Calculated properties

1. α-magnesium antimonide: r²SCAN+rVV10 electron effective mass m* 0.26 m_e
2. As3CuGa4S2 (I-4m2): r2SCAN meta-GGA electron effective mass m* 0.09 m_e
3. Cs2AgPdI5 (Pmm2): r²SCAN+rVV10 electron effective mass m* 0.31 m_e
4. Ge4SeTe3 (R3m): r²SCAN+rVV10 electron effective mass m* 0.34 m_e
5. GaInO3 (R-3): r2SCAN meta-GGA electron effective mass m* 0.22 m_e
6. delafossite copper tantalum nitride (R-3m): r²SCAN+rVV10 electron effective mass m* 0.40 m_e
7. Cl4O5W2Zn (I-4m2): r²SCAN+D4 electron effective mass m* 0.28 m_e
8. NaLaPdO3 (C2/m): r2SCAN meta-GGA electron effective mass m* 0.50 m_e
9. AlGeLuO5 (Pbam): r2SCAN meta-GGA electron effective mass m* 0.39 m_e
10. Ag2Cd5In4Se12 (P21): r²SCAN+rVV10 electron effective mass m* 0.12 m_e
11. MoO6Y2 (I41/acd): r2SCAN meta-GGA electron effective mass m* 4.27 m_e
12. LiCuTeI6 (R3): r²SCAN+rVV10 electron effective mass m* 2.28 m_e
13. LuCu3Se2I2 (R3m): r2SCAN meta-GGA electron effective mass m* 0.38 m_e
14. ZnIn2ZrS5 (P3m1): r²SCAN+rVV10 electron effective mass m* 0.99 m_e
15. antimony sulfobromide (Pnma): r2SCAN meta-GGA electron effective mass m* 0.48 m_e
16. rubidium tin bromide (R3c): r²SCAN+rVV10 electron effective mass m* 0.89 m_e